DFT (r2SCAN) gives Co2 Cu1 In2 Ni1 Ti2 [P-4m2] a volume of 14 Å³/atom. r2SCAN+rVV10 gives Cr1 Te4 V1 [P-6m2] a volume of 26 Å³/atom. DFT (r2SCAN) predicts that Cs4Cd2GaVSe8 [C2] has a volume of 36 Å³/atom. DD-r2SCANH with spin-orbit coupling gives LiAg2VO4 [Pmn21] an excess of the least direct gap over the band gap by DD-r2SCANH of 0.07 eV. r2SCAN+rVV10 gives GeBN2Cl [P3] a calculated band gap of 2.9 eV. DFT (r2SCAN) predicts that Sr2YAlO5 [P21/c] has a density of 4.66 g/cm³, an energy above competing phases of 5 meV/atom and a cohesive energy of 6.21 eV/atom. hybrid DFT (HSE06) gives Al2 N3 Sc1 [Cmc2_1] a calculated least direct gap of 4.19 eV, a density of 3.40 g/cm³ and an energy above competing phases of 119 meV/atom. DFT (r2SCAN) gives AgGa2ZrO6 [Pc] a volume of 11 Å³/atom. hybrid DFT (HSE06) predicts that Cu5 Fe1 O4 [P-1] has a net magnetic moment of 0.0 μB/atom. DFT (r2SCAN) gives Sn4 Sr1 [R-3m] a formation energy of -0.3 eV/atom. r2SCAN+rVV10 gives As4 Ba1 Co2 Nb2 [Pmna] (remark: the magnetic order is undecided) a net magnetic moment of 0.0 μB/atom. r2SCAN+rVV10 predicts that CuSe (copper monoselenide) [P2_1/c] has a shear modulus of 13 GPa and a Young's modulus of 35 GPa. r2SCAN+rVV10 predicts that Cu1 Nb1 Sb1 Si1 [Pmmn] has a formation energy of -0.4 eV/atom. r2SCAN+U gives Cu11V6O26 [P-1] a net magnetic moment of 0.0 μB/atom. DFT (r2SCAN) predicts that Cu1 Ge3 Mg1 N5 [P222_1] has a formation energy of -0.2 eV/atom. r2SCANh predicts that Au1 Cs5 Sn4 [R-3] has a formation energy of -0.3 eV/atom. r2SCAN+U predicts that Al2 B4 Mn4 O12 Te1 [I-42m] has a calculated least direct gap of 3.89 eV and a calculated band gap with spin-orbit coupling of 3.74 eV. r2SCAN+rVV10 predicts that YBe[BO3(OH)](OH) [P21] has a shear modulus of 85 GPa and a Young's modulus of 214 GPa. hybrid DFT (HSE06) predicts that Hf2N2Se [Immm] has a calculated band gap of 2.9 eV. DFT (r2SCAN) predicts that Ge1 Na1 Y1 [P6_3/mmc] has a volume of 23 Å³/atom. DFT (r2SCAN) predicts that C1 Y5 [P6_3/mmc] has a formation energy of -0.2 eV/atom. hybrid DFT (HSE06) gives SrHgNb2O7 [Imma] a calculated band gap of 3.8 eV. DFT (r2SCAN) predicts that Al1 Au2 [Pnma] has a formation energy of -0.3 eV/atom. Experimentally, Al1 Au2 (γ) has a formation enthalpy of -104.7 kJ/mol. DFT (r2SCAN) gives Al1 N5 Sr3 W1 [C2/c] a volume of 16 Å³/atom. r2SCAN+rVV10 predicts that Cd2Ga3P3Se2 [Imm2] (no spin) has a volume of 23 Å³/atom. r2SCAN+rVV10 predicts that Co1 Ge1 N1 S2 [Pca2_1] has a volume of 17 Å³/atom. r2SCAN+rVV10 gives Mo2S5 (molybdenum(V) sulfide) [C2/c] a net magnetic moment of 0.0 μB/atom. DFT (r2SCAN) gives Al2 In3 N5 [P2_1] a density of 5.88 g/cm³, an energy above competing phases of 16 meV/atom and a cohesive energy of 4.53 eV/atom. DFT (r2SCAN) predicts that Ca5 O13 V3 [P6_3/m] has a formation energy of -3.0 eV/atom. BEEF-vdW gives O6 Sc1 Y3 [R-3] (compare: mixture) a formation energy in BEEF-vdW of -3.627 eV per atom, a spread of the formation energy over BEEF-vdW's ensemble of 0.335 eV per atom, a spread of the energy above the mixture of its competing phases of 2 meV per atom and a share of the ensemble in which it lies below the mixture of its competing phases of 92 %. r2SCAN+DMFT at 600 K predicts that Ir1 Ni11 [P-3m1] (double counting: following, bands: r2scan, kelvin: 600) has a magnetic ions' share of the states at the poorer edge of the gap by DMFT, taken as 0 if there is no gap or a wide band sets it of 0.00 %. r2SCAN+U predicts that Cu2 F8 Ni1 [P2_1] has a largest atomic moment of 1.64 μB, a magnetisation of 0.00 T and a lead of parallel spins over the best other order of -107 meV per magnetic atom.